compound	space group	case	method	remark	result
the reaction SiH3CH3* → SiH2CH3* + H* on Si-terminated Mo3Si(110) precovered with 5.9 I per nm²	-	1.35 nm² cell	rev-vdW-DF2	not checked against measurements	reaction energy (each species adsorbed separately) 0.21 eV
Al(CH3CH(CH2)CH3)Cl2(ad) dissociation to AlCl2(ad) + CH3CH(CH2)CH3(ad) over Ni2Al3(10-11) (Al termination)	-	-	harmonic transition-state theory on r2SCAN+rVV10//rev-vdW-DF2	the same calculation in rev-vdW-DF2 missed its lab check on barriers	log10 of the forward rate constant in s⁻¹ (200 °C) 2.3; log10 of the forward rate constant in s⁻¹ (300 °C) 4.1; log10 of the forward rate constant in s⁻¹ (400 °C) 5.4; log10 of the backward rate constant in s⁻¹ (300 °C, per site at unit coverages) 6.4; log10 of the reaction probability per collision from the gas (300 °C) 0.0
wurtzite ZnO	P63mc	Ag on Zn's site next to interstitial Li, charge 0, Cs symmetry, local vibrational mode: the 2nd highest of 6	DFT (r2SCAN)	its lab check passed, but had no case like this; may lie within the host's longitudinal optical band	isotope shift of the harmonic wavenumber (⁶Li in place of ⁷Li at the defect's Li) 10.0 cm-1
adsorbed Si3H8 on a CoSi(100) surface terminated by cobalt and silicon and already carrying 2.6 acetylacetonate ligands per square nanometer	-	1.56 nm² cell, acac: acetylacetonate	rev-vdW-DF2	this method missed its lab check on clean surfaces; an adsorbate has partly split; it may split as it lands; an adsorbed state may be short-lived; the clean surface's cell may differ in width	change in adsorption energy from the clean surface (positive if weaker) 2.01 eV
H-covered Ge(001)-2×1	-	neutral Pb atom on Ge's site, 1.28 nm² cell	r2SCAN+rVV10	-	mean length of the Pb atom's bonds to the host (in the top atomic layer) 2.69 Å; mean length of the Pb atom's bonds to the host (in the second atomic layer) 2.68 Å; mean length of the Pb atom's bonds to the host (in the third atomic layer (between the dimer rows)) 2.67 Å; mean length of the Pb atom's bonds to the host (in the third atomic layer (under a dimer row)) 2.64 Å; mean length of the Pb atom's bonds to the host (in the fourth atomic layer (between the dimer rows)) 2.65 Å; mean length of the Pb atom's bonds to the host (in the fourth atomic layer (under a dimer row)) 2.62 Å
sapphire (Al2O3)	-	Ru_Al, charge -2, spin 1/2, about C1 symmetry, nucleus: O with 3 Al at 1.79 to 1.95 Å and 1 Ru at 2.14 Å, 2.14 Å from the atom with the most spin, mean of 2 alike	PBEsol on HSE06 geometries	this charge is never the stable one	isotropic ¹⁷O hyperfine coupling a -3.70 MHz; axial ¹⁷O hyperfine coupling b (A∥ = a + 2b) -1.56 MHz; quadrupole coupling eQVzz/h of ¹⁷O 2.22 MHz; net spin on the atom (in its Voronoi cell) 0.006 electrons
α-Ge	-	Hg_Ge, lowest formation energy configuration for each q	hybrid DFT (HSE06)	the spin is unsure; a charge isn't stable at this strain	change in formation energy at +2% biaxial strain in the (001) plane in the most favourable orientation (charge 0) -201 meV
MoP	P-6m2, #187	vacancy-mediated migration of Y, substituting for Mo, as a complex with a vacant Mo site	DFT (r2SCAN)	not checked against measurements; a structure wasn't relaxed in its final electronic state	solute-vacancy binding energy (positive if they attract) 0.26 eV
non-crystalline InGaZnO4 carrying 6.9 OH per nm² of surface	-	C atom (in C6H16N2Zr; bonded to 3 H and N; one of 2 alike) of the adsorbed product of the step O-H* + O-Zr(NEtMe)3* → (O)2Zr(NEtMe)2* + HNEtMe (earlier: Zr(NEtMe)4 binds at O-H and loses NEtMe as HNEtMe), surface concentration Γ = 0.86 nm⁻²	HSE06 ΔSCF on r2SCAN+rVV10 geometries	its lab check passed, but had no case like this; one small patch, and a learned potential made the glass; the surface is metastable, as it has a lower form; the product may have lower forms	core-level C 1s binding energy (from the vacuum level of the adsorbate-free surface, calibrated to one measured line) 290.26 eV
IrSi	Pnma, #62	vacancy-mediated migration of Ti, Ir sublattice, paired with V_Ir, lattice parameters b < a < c	DFT (r2SCAN)	this method missed its lab check; an upper bound	activation energy of diffusion at a fixed vacancy concentration 3.03 eV
gaseous SOBr2	-	name: thionyl bromide	binary-encounter-Bethe (BEB) theory on G0W0 levels//ωB97X-D3(BJ)	not checked against measurements	total electron-impact ionization cross section at 100 eV 12.3 Å²; total electron-impact ionization cross section at 200 eV 9.52 Å²; total electron-impact ionization cross section at 500 eV 5.48 Å²; total electron-impact ionization cross section at 1000 eV 3.29 Å²
B-Nb2O5	C2/c, #15	N_i	hybrid DFT (HSE06)	this charge state isn't settled	distance from the N atom to its nearest neighbour, O (charge +3) 1.25 Å; distance from the N atom to its nearest neighbour, O (charge 0) 1.27 Å; distance from the N atom to its nearest neighbour, O (charge -1) 1.29 Å; distance from the N atom to its nearest neighbour, Nb (charge -3) 2.10 Å
the gas-phase dissociative ionization e⁻ + VEt3(OH) → VEt3⁺ (rearranged) + OH + 2 e⁻	-	-	PBE0-D3(BJ)//ωB97X-D3(BJ)	not checked against measurements	thermochemical threshold energy at 0 K 10.46 eV
fcc Cu Σ3(111)[1-10] symmetrical tilt grain boundary with Ir solute	-	1 solute atom per 0.66 nm²	DFT (r2SCAN)	not checked against measurements	free-surface segregation energy from a substitutional site in bulk Cu (negative if bound) (solute at its most stable site on either fracture surface) 0.16 eV
non-crystalline In–Ga–Zn oxide with [In]:[Ga]:[Zn] = 1:2:1	-	O atom (bonded to 2 In and 2 Ga; 2.82 Å from the defect) at an O vacancy (charge 0; the missing O was bonded to 1 In and 3 Ga; nearest metals Ga at 1.4 Å, In at 2.0 Å, Ga at 2.3 Å, Ga at 2.6 Å and Ga at 3.5 Å)	DFT (r2SCAN)	such values missed their lab check; a learned potential made the glass	quadrupole coupling C_Q of ¹⁷O -3.31 MHz; field-gradient asymmetry η 0.88
neutral aqueous hydrolysis of Al(NH2)2(NH3)–NHAl(NH2)2(NH3) (a cluster mimicking AlN) at the Al–N bond	-	hydrolyzed in pure water, 3 more waters included explicitly	r2SCAN-D4/SMD//B3LYP-D4	this method missed its lab check; the change with temperature is unreliable; the metal has fewer neighbors than in many solids, so may react far more easily than its film; the metal may hold too few waters; ωB97M-V's barriers on metals are below measured ones; forms with a further bridge, which can be much lower, were left out	log10 of the Eyring rate per bond in s⁻¹ (80 °C, in pure water) 7.9; log10 of the Eyring rate per bond in s⁻¹ (160 °C, in pure water) 8.9